Simulation summary

r2SCAN meta-GGA gives the (11-20) surface of intermetallic IrCo4Ag3 in P3m1, No. 156 (6.7 Å film) a density of states within about 0.2 eV of the Fermi level of 0.573 states/eV per atom, a spin polarisation near the Fermi level of -46.29 % and a largest spin moment on one atom of 2.201 μB.
r2SCAN meta-GGA predicts that the (100) surface of Zr3Ta2C5 in C2/m (4.7 Å film) has a mean distance to the nearest neighbour of 2.067 Å, a distance between the film's outermost nuclei of 3.609 Å and a shortest distance between two atoms of 1.994 Å.
HSE06 hybrid DFT gives intermetallic Ru3Pt2Ag in Cm, No. 8 a density of states within about 0.2 eV of the Fermi level of 0.746 states/eV per atom.
DFT-LDA gives Mn2PAs in Pmn21, No. 31 a density of states within about 0.2 eV of the Fermi level of 0.548 states/eV per atom, a spin polarisation near the Fermi level of -43.11 % and a largest spin moment on one atom of 1.739 μB.
PET-OMAD-S (machine-learned potential) gives the (010) surface of GeS2 in Fdd2 (20.7 Å film) a surface energy of 0.26 J/m2.
r2SCAN+D3(BJ) predicts that the Sb(Ti) defect in zirconium titanium selenide ZrTiSe4 in P2/m, No. 10 (1 in 4) has a density of states within about 0.4 eV of the Fermi level of 0.249 states/eV per atom.
DFT (PBEsol) predicts that NaLi3C4N4 in Pm has a mean electron effective mass of 1.70 m_e.
DFT (PBEsol) predicts that the (10-10) surface of silver chromium oxide Ag2CrO2 in P-3m1, No. 164 (7.6 Å film) has a surface energy of 1.17 J/m2.
DFT (PBEsol) gives a (110) film of NaBa2RuO6 (about 12 Å thick, with N for the outermost O) a density of states within about 0.2 eV of the Fermi level of 0.472 states/eV per atom, a spin polarisation near the Fermi level of -48.41 % and a largest spin moment on one atom of 0.219 μB.
r2SCAN meta-GGA predicts that the V(Pt)⁰ defect (site 1 of 3) in intermetallic Ca2Pt4AuSn3 in P-4m2, No. 115 (30-atom cell, from the pure elements) has a formation energy of 1.37 eV.
HSE06 hybrid DFT predicts that a vanadium substitutional on Sn in stannite-type SnHgCu2Se4 (1 in 5) (remark: doubtful: it includes the strain energy of another functional's geometry) has a substitution energy of -0.67 eV.
PET-OMat-S (machine-learned potential) gives intermetallic Ti4FeNi in Cmmm, No. 65 a formation energy of -0.26 eV/atom.